Simulation summary

formula; case; functional; remark; quadrupole coupling C_Q of ¹⁷O [MHz]
amorphous 1:1:2 indium-gallium-zinc oxide; O atom (bonded to 2 Ga and 1 Zn at 1.83 to 1.94 Å), defect-free, melt-quenched sample 8; r2SCAN with semicore states; "such values missed their lab check; a learned potential made the glass"; 5.75